| compound | space group | system | functional | remark | result |
|---|---|---|---|---|---|
| SiC | P63mc | Sb on Si's site at the single Shockley stacking fault (3,1) on (0001), 4H polytype, Zhdanov numbers counted towards the Si face, charge +1, relative to its hexagonal site in the bulk on the polar fault's lower-energy side | PBEsol on rescaled r2SCAN geometries (VASP) | not checked against measurements; uncertain by about 0.005 eV from the potential step across the fault | site energy at 0.9 Å from the fault center toward the anion face (cubic stacking) 0.054 eV; E_seg (hexagonal stacking, 1.6 Å from the fault midplane toward the cation face) 0.073 eV; site energy at 3.5 Å from the fault center toward the anion face (cubic stacking) 0.025 eV |
| cubic aluminum | Fm-3m | As solute atom at an Al lattice site, coherent TB on (111),, referenced to the corresponding site in the bulk crystal | r2SCAN (VASP) | not checked against measurements | E_seg (hexagonal stacking, 0.0 Å from the fault midplane) -0.083 eV; site energy at 2.3 Å from the fault center (cubic stacking) -0.027 eV; site energy at 4.6 Å from the fault center (cubic stacking) -0.021 eV; site energy at 6.9 Å from the fault center (cubic stacking) -0.013 eV |
| cubic germanium | Fd-3m | O interstitial at an extrinsic (111) SF, 0 charge state, referenced to its preferred site in the bulk | PBEsol on rescaled r2SCAN geometries (VASP) | not checked against measurements | site energy ΔE for 2-fold Ge coordination, 2.1 Å from the central plane of the planar defect -0.060 eV; site energy ΔE for 2-fold Ge coordination, 3.3 Å from the central plane of the planar defect -0.078 eV |
| cubic gallium arsenide | F-43m | Sn solute atom at an As lattice site, coherent TB on (111),, polar rotation twin boundary, defect charge -1, with respect to the same defect in the bulk on the lower-energy side | PBEsol on rescaled r2SCAN geometries (VASP) | not checked against measurements; uncertain by about 0.005 eV from the potential step across the fault | E_seg (hexagonal stacking, 1.2 Å from the fault midplane toward the cation face) -0.008 eV; site energy at 2.1 Å from the fault center toward the anion face (cubic stacking) 0.001 eV |